Calculated properties

BeCdGeS3O in P1, no. 1 (+1% isotropic strain within the (010) plane) was studied in r²SCAN, where its distance from beryllium to the furthest atom in its first coordination sphere equals 1.577 Å and its relative change in the (010) interplanar spacing equals -0.782 %.

Within HSE06, BeHg3S2Se2 in Fmm2, no. 42 (-1% isotropic strain within the (001) plane) is found to have a distance from beryllium to the furthest atom in its first coordination sphere of 2.267 Å and a relative change in the (001) interplanar spacing of 1.269 %.

Within r²SCAN, the beryllium zinc telluride BeZnTe2 in Pmn2_1, no. 31 ([001] axis strained uniaxially by -1.2%) is found to have a distance from beryllium to the furthest atom in its first coordination sphere of 2.491 Å and an average transverse strain of 0.388 %.

Within r²SCAN, the beryllium carbide Be2C3 in Pnnm, no. 58 ([010] axis strained uniaxially by +3.6%) is found to have a distance from beryllium to the furthest atom in its first coordination sphere of 2.403 Å and an average transverse strain of -0.702 %.

the beryllium zinc sulfide BeZn2S3 in Imm2, no. 44 (at 9 gigapascals) was studied in r²SCAN, where its distance from beryllium to the furthest atom in its first coordination sphere equals 2.094 Å and its relative volume change equals -8.532 %.

Within r²SCAN, BeZn3S2Se2 in Cmm2, no. 35 (-1% isotropic strain within the (001) plane) is found to have a distance from beryllium to the furthest atom in its first coordination sphere of 2.253 Å and a relative change in the (001) interplanar spacing of 1.075 %.